Relaxed structures from a DFT study of interstitial H near the interface of SiO2 on Ge(001)

They can include metastable forms and reference structures, such as a clean host or a free molecule. Learned potentials proposed many of the starting structures, and made any amorphous part.

A periodic cell (Ge192H9O142Si60, net moment 1 μB), relaxed in HSE06:
403
Lattice="11.3532 11.3532 0 -11.3532 11.3532 0 -0.0758 -0.4005 28.642" pbc="T T T"
O -0.027 5.707 0.381
O -5.742 11.198 0.368
O 5.629 11.227 0.371
O -0.106 16.93 0.379
Ge -1.518 10.13 0.613
Ge 9.809 10.105 0.662
Ge -4.431 6.874 0.809
Ge -4.281 18.185 0.809
Ge -1.076 4.383 0.892
Ge 3.653 3.685 1.021
Ge -4.647 12.428 1.012
Ge 6.683 12.473 1.047
Ge -1.236 15.67 0.953
Ge 1.14 6.791 1.143
Ge -6.86 10.025 1.067
Ge 4.514 10.048 1.052
Ge -9.355 13.192 1.096
Ge 1.977 13.204 1.13
Ge 3.636 15.037 1.056
Ge 1.042 18.06 1.112
Ge -0.179 8.59 2.145
Ge -2.922 5.475 2.159
Ge -0.203 19.903 2.157
Ge 0.059 2.736 2.302
Ge -5.711 8.324 2.342
Ge 5.699 8.321 2.269
Ge -2.909 11.256 2.278
Ge 8.431 11.283 2.285
Ge -5.867 14.086 2.323
Ge 0.034 14.098 2.348
Ge -2.886 16.874 2.339
Ge 2.73 5.464 2.413
Ge -8.509 11.288 2.377
Ge 2.851 11.291 2.378
Ge 5.454 14.087 2.374
Ge 2.682 16.814 2.416
Ge -1.542 7.037 3.574
Ge 1.325 9.844 3.65
Ge 1.317 21.18 3.637
Ge 4.215 6.946 3.685
Ge -4.256 9.76 3.725
Ge 7.092 9.773 3.72
Ge -1.464 12.668 3.678
Ge 9.892 12.689 3.662
Ge -4.356 15.471 3.692
Ge 7.02 15.474 3.659
Ge 4.159 18.289 3.713
Ge -1.531 18.442 3.682
Ge 1.333 4.124 3.872
Ge -7.114 12.633 3.853
Ge 4.214 12.632 3.888
Ge 1.325 15.472 3.905
Ge -0.131 5.63 5.098
Ge 2.753 8.394 5.063
Ge -0.064 11.24 5.119
Ge 11.29 11.246 5.102
Ge -2.91 14.066 5.106
Ge 8.45 14.079 5.098
Ge -5.74 16.896 5.137
Ge 5.618 16.892 5.116
Ge -0.128 16.983 5.14
Ge 2.729 19.75 5.089
Ge -2.873 8.358 5.15
Ge 8.466 8.413 5.2
Ge -5.684 11.184 5.172
Ge 5.663 11.182 5.176
Ge -8.567 14.052 5.228
Ge 2.777 14.054 5.262
Ge -1.516 4.181 6.519
Ge -4.328 6.958 6.542
Ge 1.338 6.994 6.527
Ge -7.181 9.788 6.529
Ge -1.459 9.799 6.547
Ge 4.172 9.783 6.531
Ge -1.525 15.526 6.533
Ge 1.339 1.281 6.572
Ge 4.207 4.141 6.59
Ge 7.025 6.966 6.555
Ge 9.891 9.842 6.572
Ge -4.287 12.636 6.564
Ge 1.329 12.631 6.593
Ge 7.069 12.641 6.556
Ge 4.226 15.491 6.594
Ge 1.333 18.349 6.561
Ge -0.081 2.75 7.931
Ge -5.758 8.372 7.943
Ge -0.09 14.099 7.946
Ge -2.919 5.554 7.982
Ge 2.757 5.565 7.962
Ge -0.054 8.397 7.991
Ge 5.589 8.371 7.952
Ge -8.591 11.21 7.969
Ge -2.883 11.212 7.971
Ge 2.763 11.204 7.973
Ge 8.468 11.241 7.99
Ge -5.724 14.057 7.984
Ge 5.64 14.055 7.99
Ge -2.923 16.909 7.991
Ge 2.773 16.918 7.968
Ge -0.064 19.765 8.003
Ge -1.475 1.336 9.363
Ge 1.348 4.132 9.379
Ge -1.492 6.97 9.401
Ge 4.184 6.969 9.382
Ge -4.344 9.796 9.358
Ge 1.352 9.816 9.418
Ge 7.008 9.8 9.358
Ge -7.165 12.628 9.382
Ge 4.194 12.622 9.381
Ge -1.479 12.665 9.359
Ge -4.32 15.482 9.41
Ge 1.353 15.484 9.379
Ge 7.045 15.481 9.412
Ge -1.498 18.33 9.408
Ge 4.196 18.324 9.383
Ge 1.351 21.18 9.421
Ge -0.08 -0.063 10.799
Ge 2.765 2.693 10.802
Ge -0.061 5.542 10.813
Ge 5.595 5.545 10.806
Ge -8.56 8.399 10.795
Ge -2.934 8.403 10.801
Ge 2.789 8.393 10.801
Ge 8.411 8.406 10.807
Ge -5.751 11.202 10.801
Ge 5.602 11.197 10.806
Ge -0.077 11.275 10.8
Ge -2.893 14.044 10.797
Ge 2.77 14.041 10.797
Ge 8.466 14.052 10.813
Ge -0.057 16.902 10.809
Ge 5.608 16.9 10.806
Ge -1.458 4.088 12.229
Ge 4.201 4.096 12.21
Ge -4.354 6.986 12.234
Ge 1.375 6.985 12.193
Ge 6.988 6.983 12.233
Ge -7.17 9.805 12.25
Ge -1.541 9.884 12.183
Ge 9.806 9.897 12.178
Ge -4.311 12.61 12.194
Ge 7.046 12.603 12.197
Ge -1.461 15.437 12.211
Ge 4.21 15.445 12.2
Ge 1.38 18.344 12.189
Ge 1.343 1.303 12.264
Ge 4.183 9.796 12.255
Ge 1.352 12.645 12.259
Ge -0.069 8.488 13.502
Ge -0.067 19.859 13.487
Ge -2.915 5.513 13.566
Ge 2.789 5.532 13.591
Ge -5.713 14.002 13.609
Ge 5.639 13.993 13.607
Ge -2.919 16.861 13.555
Ge 2.804 16.886 13.576
Ge -0.074 2.688 13.729
Ge -5.779 8.392 13.699
Ge 5.564 8.377 13.71
Ge -8.616 11.201 13.68
Ge -2.952 11.238 13.706
Ge 2.743 11.192 13.688
Ge 8.395 11.231 13.72
Ge -0.069 14.039 13.707
Ge -1.441 6.986 14.817
Ge -1.437 18.344 14.785
Ge -4.282 4.063 14.991
Ge -7.184 12.633 15.04
Ge -4.281 15.422 15.003
Ge 1.339 15.564 15.042
Ge 1.323 4.223 15.069
Ge 4.125 6.945 15.105
Ge -4.382 9.799 15.146
Ge 1.331 9.752 15.107
Ge 4.181 12.62 15.053
Ge 4.142 18.306 15.085
Ge 1.328 21.119 15.104
Ge -1.514 1.269 15.175
Ge 6.97 9.774 15.156
Ge -1.504 12.625 15.157
Ge 0.392 17.542 16.147
Ge 0.363 6.181 16.217
Ge 3.032 3.016 16.307
Ge 5.472 5.301 16.347
Ge -2.665 8.463 16.271
Ge 3.036 14.361 16.302
Ge 5.476 16.656 16.325
Ge 2.242 19.214 16.32
Ge -2.652 19.796 16.277
Ge -2.574 3.069 16.43
Ge 2.226 7.854 16.352
Ge -2.557 14.419 16.421
Ge -0.346 10.904 16.51
Ge 11.001 10.903 16.526
Ge 5.535 11.236 16.548
Ge -5.824 11.261 16.53
H -1.488 4.14 16.576
H -1.472 15.492 16.567
O -1.436 9.567 16.845
O -1.434 20.912 16.85
O 4.226 4.18 16.906
O 4.214 15.551 16.872
O 6.653 12.323 17.377
O -4.755 12.39 17.366
O -0.465 17.439 17.701
O 2.409 2.341 17.831
O -4.92 5.684 17.777
O -0.489 6.041 17.778
O -3.11 7.642 17.757
H 2.523 8.19 17.812
O -6.752 10.445 17.822
O 2.426 13.702 17.836
O -4.928 17.056 17.794
O -3.084 18.973 17.767
H 2.516 19.523 17.791
O 4.597 10.45 17.854
O -3.012 2.742 18.12
O -5.67 8.091 18.118
O 5.724 8.129 18.13
O -2.97 14.062 18.111
O -0.072 -0.022 18.229
O -0.051 11.335 18.21
Si -4.441 7.077 18.449
Si 6.926 7.089 18.464
Si -4.303 13.306 18.618
Si 7.036 13.287 18.618
O 1.315 4.549 18.742
O 1.229 15.851 18.741
Si -6.185 9.392 18.918
Si 5.17 9.4 18.953
O 5.834 14.285 18.98
O -5.431 14.367 19.03
Si 2.209 3.27 19.131
Si 2.211 14.64 19.129
Si 0.109 16.942 19.115
Si 0.169 5.591 19.179
O -2.387 10.586 19.339
O 8.944 10.582 19.364
Si -0.787 10.744 19.531
Si 10.546 10.733 19.548
O 3.561 15.332 19.646
O 3.575 3.858 19.715
O -4.931 9.991 19.71
O 6.392 10.025 19.776
O 0.82 6.887 19.897
O -0.267 9.268 19.914
O -1.072 16.248 19.95
O 0.76 18.199 19.897
O -0.297 20.599 19.908
O -7.298 8.913 19.965
O 4.061 8.868 19.981
O -4.066 12.443 19.953
O 7.301 12.468 19.977
O -0.911 4.878 20.125
O -4.117 7.005 20.05
O 7.24 7.025 20.072
Si 5.054 15.063 20.135
Si -3.71 10.895 20.195
Si 7.634 10.916 20.234
Si -6.263 15.098 20.176
O 1.544 2.432 20.339
O 1.637 13.768 20.362
O 5.643 16.5 20.483
O -5.801 16.598 20.474
O -0.504 0.369 20.79
Si 0.514 8.196 20.792
O -0.497 11.748 20.763
Si 0.486 19.524 20.779
O -1.787 2.627 21.247
Si -4.453 5.859 21.153
O -1.823 13.988 21.165
Si -1.825 15.602 21.207
O -3.339 16.124 21.233
Si -4.504 17.233 21.159
Si -1.745 4.24 21.341
O -3.237 4.817 21.278
Si -7.95 8.383 21.334
O 1.878 8.884 21.329
O 1.863 20.206 21.287
Si 3.413 8.395 21.375
O 3.395 18.111 21.428
O 3.374 6.774 21.526
O 5.045 14.267 21.544
O -6.178 14.364 21.616
O -3.486 10.627 21.763
O 7.874 10.651 21.8
O 1.691 15.911 21.837
Si -0.897 1.445 21.918
Si 1.616 2.906 21.889
O 1.686 4.55 21.861
Si -0.93 12.829 21.869
Si 1.611 14.269 21.905
O -0.275 7.687 22.117
O -0.279 19.039 22.127
Si 2.703 17.046 22.444
Si 2.67 5.688 22.51
O -1.029 16.057 22.539
O 0.381 2.163 22.594
O -4.858 6.368 22.645
O -7.177 9.041 22.591
O 4.213 9.084 22.599
O 0.328 13.565 22.558
O -1.024 4.615 22.745
O 6.483 6.353 22.677
O -8.447 13.769 22.705
O 2.846 13.791 22.813
Si -7.096 14.621 22.924
Si 4.237 14.607 22.905
Si -3.185 11.415 23.139
O 9.684 12.021 23.109
O -1.716 12.064 23.058
O 3.896 16.181 23.125
O 3.86 4.821 23.199
Si 8.198 11.412 23.185
O -4.225 12.627 23.363
O 7.192 12.652 23.415
O 1.762 6.571 23.517
O -6.532 11.465 23.518
O 1.831 17.96 23.455
Si 0.368 7.409 23.583
O 4.877 11.497 23.57
Si 0.41 18.743 23.567
Si -7.014 9.975 23.898
Si 4.369 10.008 23.917
Si -1.387 16.481 24.04
O -3.019 5.347 24.148
O 5.107 14.076 24.132
O -2.958 16.725 24.078
Si -1.434 5.159 24.202
Si -4.287 6.316 24.168
Si -5.597 12.581 24.205
Si 5.809 12.632 24.236
O -6.295 14.03 24.174
Si -4.248 17.65 24.184
O 0.627 8.85 24.253
O -3.374 10.363 24.345
O 0.623 20.168 24.277
O 7.978 10.355 24.383
O -0.578 17.814 24.438
O -0.676 6.559 24.464
O -3.81 7.804 24.533
O 7.531 7.794 24.562
O -8.446 10.151 24.603
O 2.921 10.182 24.59
O -5.854 9.379 24.869
O 5.499 9.386 24.906
Si -4.255 9.24 25.099
Si 7.096 9.232 25.136
O -1.097 15.3 25.103
Si -9.716 9.484 25.323
Si 1.645 9.515 25.297
O -1.126 4.149 25.429
O -5.218 5.738 25.384
O -5.063 16.997 25.445
O -5.29 12.262 25.77
O 6.092 12.381 25.814
O -3.014 13.557 25.929
O 8.296 13.813 26.078
O -10.544 10.566 26.202
O 0.832 10.611 26.179
O 2.21 8.342 26.253
Si -2.026 14.78 26.306
O 2.222 19.668 26.271
Si -2.152 3.701 26.599
H -1.748 7.865 26.647
H -1.629 19.396 26.597
O -3.846 9.291 26.673
O 7.503 9.266 26.711
Si -4.426 13.261 26.701
Si -4.817 4.995 26.788
Si 6.874 13.428 26.769
O -5.22 14.676 26.811
O 6.009 14.813 26.848
Si -4.622 16.185 26.8
O -3.188 4.929 26.94
O -2.981 15.986 26.866
O -0.993 14.208 27.448
Si 8.684 8.507 27.54
Si -2.72 8.512 27.552
H -1.093 13.268 27.643
Si 2.428 8.368 27.844
Si -10.557 10.841 27.802
Si 0.819 10.877 27.779
Si 2.4 19.668 27.868
O -1.418 3.25 27.954
O -5.41 5.773 28.085
O -9.703 12.182 28.079
O 1.655 12.217 28.091
O -4.05 12.674 28.144
O -5.183 16.901 28.14
H 3.917 3.643 28.222
O 3.925 8.818 28.214
O 7.197 12.841 28.22
O -7.45 8.713 28.28
H 3.908 14.983 28.257
O 2.05 6.929 28.419
O 1.948 18.229 28.396
O -3.199 18.642 28.437
O -9.909 9.496 28.485
O 1.438 9.524 28.465
O 10.722 11 28.535
O -0.637 11.064 28.467
O -3.345 7.497 28.621

A periodic cell (Ge192H9O142Si60, charge -1), relaxed in HSE06:
403
Lattice="11.3532 11.3532 0 -11.3532 11.3532 0 -0.0758 -0.4005 28.642" pbc="T T T"
O -3.272 19.221 0.027
O -0.029 5.696 0.392
O -5.746 11.153 0.398
O 5.625 11.213 0.384
O -0.125 17.104 0.439
Ge -1.52 10.108 0.647
Ge 9.864 10.072 0.655
H -4.133 15.206 0.725
Ge -4.506 18.178 0.72
Ge -4.437 6.868 0.817
Ge -1.107 15.704 0.837
Ge -1.079 4.371 0.903
Ge -4.708 12.429 1.043
Ge 3.656 3.651 1.081
Ge -6.878 9.999 1.089
Ge 4.521 10.027 1.075
Ge 6.689 12.453 1.056
Ge -9.366 13.18 1.113
Ge 1.991 13.2 1.119
Ge 3.643 15.041 1.061
Ge 1.141 6.778 1.151
Ge 1.076 18.171 1.174
Ge -3.367 16.237 1.612
Ge -2.927 5.465 2.166
Ge -0.182 8.569 2.163
Ge 0.045 2.719 2.315
Ge 5.677 8.306 2.331
Ge 8.441 11.241 2.263
Ge -2.927 11.268 2.271
Ge 0.049 14.114 2.312
Ge -0.264 19.896 2.263
Ge 2.722 5.45 2.434
Ge -5.716 8.31 2.36
Ge -8.55 11.252 2.383
Ge 2.851 11.284 2.379
Ge -5.935 14.007 2.433
Ge 5.455 14.073 2.377
Ge 2.684 16.823 2.417
Ge -1.73 18.226 3.458
Ge -1.548 7.023 3.587
Ge 4.188 6.939 3.718
Ge 7.126 9.743 3.74
Ge -4.263 9.768 3.727
Ge 1.321 9.841 3.654
Ge -1.472 12.689 3.65
Ge 9.878 12.66 3.662
Ge -4.374 15.427 3.677
Ge 7.015 15.464 3.666
Ge 4.158 18.28 3.732
Ge 1.289 21.171 3.659
Ge 1.318 4.11 3.885
Ge -7.19 12.562 3.901
Ge 4.213 12.621 3.892
Ge 1.295 15.504 3.905
Ge -0.141 5.619 5.113
Ge -2.882 8.359 5.149
Ge 2.738 8.394 5.083
Ge 11.287 11.246 5.123
Ge -0.07 11.257 5.1
Ge -2.892 14.086 5.105
Ge 8.445 14.062 5.098
Ge -5.704 16.911 5.125
Ge 5.617 16.884 5.126
Ge -0.182 17.056 5.076
Ge -2.793 19.688 5.125
Ge 2.72 19.746 5.1
Ge -5.696 11.166 5.193
Ge 5.672 11.165 5.168
Ge 2.757 14.058 5.235
Ge -8.587 14.042 5.254
Ge -1.526 4.167 6.526
Ge -4.33 6.955 6.545
Ge 1.327 6.99 6.537
Ge 7.06 6.993 6.534
Ge -7.185 9.769 6.546
Ge -1.464 9.808 6.533
Ge 4.174 9.781 6.534
Ge -4.284 12.643 6.55
Ge -1.496 15.552 6.513
Ge 1.318 18.329 6.548
Ge 1.32 1.283 6.6
Ge 9.881 9.814 6.554
Ge 1.325 12.637 6.585
Ge 7.063 12.629 6.558
Ge -7.124 15.493 6.568
Ge 4.209 15.483 6.585
Ge 2.769 5.558 7.949
Ge 5.6 8.365 7.942
Ge -0.092 14.107 7.937
Ge -0.094 2.748 7.951
Ge -2.926 5.551 7.984
Ge -5.761 8.36 7.955
Ge -0.065 8.403 7.987
Ge -8.594 11.204 7.976
Ge -2.886 11.216 7.963
Ge 2.759 11.206 7.965
Ge 8.471 11.223 7.979
Ge 5.628 14.049 7.98
Ge -5.72 14.055 7.98
Ge -2.922 16.907 7.976
Ge 2.766 16.918 7.963
Ge -0.061 19.76 7.994
Ge -1.48 12.669 9.35
Ge 1.352 4.133 9.375
Ge -1.499 6.972 9.399
Ge 4.189 6.967 9.373
Ge -4.343 9.794 9.354
Ge 1.348 9.819 9.412
Ge 7.006 9.799 9.355
Ge -7.163 12.626 9.377
Ge 4.186 12.622 9.379
Ge 9.867 12.675 9.367
Ge -4.315 15.484 9.402
Ge 1.354 15.481 9.377
Ge 7.032 15.477 9.406
Ge -1.498 18.325 9.398
Ge 4.193 18.311 9.388
Ge 1.347 21.17 9.421
Ge -0.08 -0.071 10.801
Ge 2.767 2.69 10.797
Ge -0.059 5.548 10.805
Ge 5.597 5.543 10.801
Ge -8.56 8.394 10.793
Ge -2.939 8.403 10.804
Ge 2.788 8.393 10.788
Ge 8.413 8.403 10.8
Ge -5.751 11.197 10.798
Ge 5.599 11.198 10.8
Ge -0.081 11.279 10.796
Ge -2.894 14.043 10.793
Ge 2.766 14.04 10.801
Ge 8.458 14.051 10.805
Ge -0.058 16.899 10.803
Ge 5.603 16.892 10.811
Ge -1.461 4.09 12.216
Ge 4.2 4.095 12.205
Ge -4.357 6.981 12.235
Ge 1.375 6.989 12.186
Ge 6.989 6.985 12.228
Ge -7.17 9.799 12.247
Ge 4.178 9.8 12.244
Ge -1.543 9.886 12.182
Ge 9.808 9.887 12.178
Ge -4.31 12.605 12.188
Ge 7.04 12.608 12.192
Ge -1.459 15.436 12.207
Ge 4.205 15.442 12.209
Ge 1.381 18.338 12.185
Ge 1.348 1.299 12.261
Ge 1.346 12.647 12.261
Ge -0.068 8.491 13.498
Ge -2.916 16.862 13.548
Ge -0.062 19.848 13.487
Ge -2.913 5.511 13.565
Ge 2.787 5.533 13.584
Ge -5.716 13.994 13.6
Ge 5.639 13.994 13.611
Ge 2.795 16.884 13.583
Ge -0.071 2.692 13.715
Ge -5.786 8.382 13.7
Ge 5.562 8.385 13.697
Ge -8.611 11.196 13.681
Ge -2.955 11.236 13.709
Ge 2.738 11.192 13.683
Ge 8.397 11.238 13.705
Ge -0.074 14.042 13.714
Ge -1.438 6.987 14.812
Ge -1.433 18.338 14.79
Ge -4.28 4.064 14.997
Ge -7.178 12.628 15.046
Ge 4.174 12.623 15.049
Ge -4.283 15.419 14.982
Ge 1.322 4.223 15.064
Ge 4.123 6.954 15.09
Ge -4.385 9.787 15.141
Ge 1.328 9.755 15.107
Ge 6.963 9.792 15.137
Ge 1.328 15.571 15.056
Ge 4.133 18.302 15.094
Ge 1.331 21.111 15.102
Ge -1.508 1.272 15.158
Ge -1.511 12.627 15.165
Ge 0.363 6.182 16.214
Ge 0.373 17.537 16.188
Ge -2.656 19.819 16.24
Ge 3.032 3.015 16.3
Ge 5.47 5.303 16.313
Ge 2.227 7.855 16.349
Ge -2.662 8.463 16.269
Ge 3.035 14.367 16.302
Ge 5.478 16.657 16.333
Ge 2.233 19.21 16.337
Ge -2.561 3.065 16.422
Ge -2.571 14.427 16.419
Ge -0.348 10.907 16.515
Ge 11.006 10.909 16.512
Ge -5.817 11.248 16.534
Ge 5.534 11.247 16.543
H -1.476 4.136 16.569
H -1.486 15.499 16.566
O -1.444 9.575 16.849
O -1.443 20.929 16.836
O 4.218 4.194 16.879
O 4.223 15.542 16.885
O -4.706 12.343 17.362
O 6.636 12.352 17.371
O -3.094 18.988 17.721
O 2.421 2.349 17.834
O -4.917 5.694 17.783
O -0.495 6.055 17.775
O -3.101 7.643 17.758
H 2.528 8.188 17.809
O -6.744 10.45 17.841
O 2.428 13.701 17.836
O -4.916 17.05 17.754
O -0.477 17.41 17.75
H 2.521 19.536 17.801
O 4.609 10.45 17.852
O -2.975 2.717 18.116
O -5.655 8.103 18.136
O 5.707 8.11 18.126
O -3 14.094 18.112
O -0.063 -0.018 18.216
O -0.045 11.332 18.216
Si 6.931 7.083 18.424
Si -4.43 7.083 18.456
Si -4.311 13.295 18.607
Si 7.056 13.292 18.617
O 1.259 4.519 18.747
O 1.291 15.885 18.742
Si -6.173 9.4 18.939
Si 5.179 9.394 18.945
O -5.499 14.306 18.98
O 5.894 14.328 19
Si 2.21 3.282 19.129
Si 2.226 14.638 19.13
Si 0.142 5.592 19.179
Si 0.157 16.949 19.155
O -2.38 10.603 19.352
O 8.962 10.578 19.361
Si -0.778 10.742 19.538
Si 10.562 10.743 19.54
O 3.563 3.942 19.671
O -4.922 10.008 19.732
O 3.586 15.281 19.677
O 6.419 10.002 19.753
O 0.813 6.876 19.903
O -0.274 9.256 19.908
O 0.812 18.233 19.89
O -0.267 20.618 19.913
O -7.28 8.912 19.988
O 4.072 8.892 19.989
O -4.056 12.463 19.96
O 7.303 12.453 19.966
O -4.068 18.359 20.018
O -0.953 4.902 20.125
O -4.095 7.015 20.057
Si -6.28 15.089 20.129
O -0.954 16.247 20.072
Si -3.701 10.915 20.211
Si 7.647 10.904 20.225
Si 5.091 15.084 20.152
O 1.602 2.42 20.352
O 1.61 13.781 20.352
O -5.729 16.554 20.424
O 5.621 16.551 20.479
O -0.498 0.391 20.773
Si 0.512 8.192 20.791
O -0.469 11.731 20.778
Si 0.516 19.544 20.787
Si -4.45 17.22 21.11
O -1.801 2.635 21.24
Si -4.461 5.88 21.163
O -1.778 13.978 21.199
O -3.269 16.136 21.241
Si -1.769 4.247 21.344
O -3.268 4.81 21.292
O 1.877 8.888 21.315
Si -1.763 15.591 21.293
O 1.882 20.234 21.312
Si -7.934 8.403 21.365
Si 3.414 8.406 21.373
O 3.379 6.782 21.494
O 3.395 18.131 21.478
O -6.236 14.336 21.56
O 5.13 14.312 21.573
O 1.684 4.555 21.848
O -3.471 10.649 21.778
O 7.874 10.644 21.794
O 1.703 15.911 21.846
Si -0.905 1.455 21.908
Si 1.621 2.91 21.898
Si -0.889 12.81 21.894
Si 1.631 14.268 21.899
O -0.271 7.693 22.124
O -0.261 19.038 22.119
Si 2.677 5.697 22.481
Si 2.699 17.05 22.475
O 0.37 2.177 22.581
O 6.501 6.392 22.592
O -7.151 9.072 22.61
O 4.197 9.086 22.614
O 0.378 13.536 22.579
O -1.04 4.617 22.744
O -4.86 6.389 22.656
O -1.021 15.978 22.68
O -8.463 13.786 22.752
O 2.896 13.786 22.76
Si -7.095 14.63 22.899
Si 4.269 14.62 22.91
O -1.673 12.04 23.08
O 9.679 12.022 23.094
O 3.897 16.185 23.148
O 3.878 4.836 23.151
Si -3.157 11.425 23.159
Si 8.194 11.407 23.181
O 7.187 12.645 23.412
O -4.173 12.658 23.375
O 1.778 6.578 23.497
O -6.488 11.5 23.529
O 1.806 17.939 23.487
Si 0.382 7.409 23.585
O 4.868 11.501 23.57
Si 0.4 18.755 23.577
Si -6.993 10.018 23.913
Si 4.359 10.015 23.931
O -6.249 14.077 24.131
O 5.111 14.075 24.15
Si -1.42 16.503 24.148
O -2.993 16.742 24.075
Si -4.289 17.666 24.116
Si -1.434 5.162 24.207
O -3.015 5.376 24.154
Si -4.291 6.334 24.183
Si -5.553 12.628 24.204
Si 5.807 12.627 24.241
O 0.641 8.842 24.264
O 0.647 20.188 24.261
O -3.369 10.376 24.362
O 7.979 10.351 24.378
O -0.623 17.873 24.45
O -0.652 6.548 24.467
O 7.497 7.798 24.537
O -3.824 7.823 24.55
O -8.435 10.196 24.597
O 2.914 10.194 24.61
O -5.851 9.416 24.9
O 5.496 9.406 24.919
Si 7.094 9.231 25.138
Si -4.253 9.262 25.126
Si -9.7 9.511 25.314
Si 1.647 9.511 25.321
O -1.153 15.449 25.339
O -5.223 16.998 25.27
O -1.136 4.143 25.427
O -5.219 5.741 25.392
O -5.272 12.354 25.773
O 6.094 12.37 25.816
O -3.06 13.761 26.076
O 8.295 13.803 26.083
O -10.535 10.59 26.189
O 0.814 10.586 26.205
O 2.233 8.337 26.263
O 2.245 19.694 26.257
Si -2.145 15.018 26.546
Si -2.156 3.694 26.605
H -1.744 7.878 26.655
O -3.837 9.306 26.694
O 7.519 9.254 26.704
Si -4.829 16.319 26.708
H -1.759 19.162 26.677
Si -4.821 4.989 26.794
Si -4.49 13.383 26.752
Si 6.871 13.42 26.774
O -5.342 14.779 26.836
O 6.006 14.806 26.84
O -3.192 4.921 26.941
O -3.195 16.244 26.875
Si -2.716 8.513 27.57
Si 8.641 8.471 27.595
Si -10.546 10.866 27.79
Si 0.815 10.864 27.806
O 5.899 5.864 27.9
Si 2.445 8.354 27.858
O -1.322 14.603 27.855
Si 2.415 19.689 27.857
O -1.42 3.246 27.957
O -5.416 5.753 28.097
O -9.704 12.213 28.077
O 1.664 12.204 28.089
O 3.944 8.78 28.243
O -4.203 12.713 28.17
O 7.183 12.837 28.226
O -7.431 8.704 28.278
H -7.393 14.959 28.292
H 3.922 14.982 28.262
O 2.041 6.914 28.421
O 1.944 18.263 28.399
O -9.875 9.532 28.464
O 1.47 9.517 28.478
O -0.61 11.016 28.543
O 10.734 11.004 28.526
O -3.352 7.469 28.602
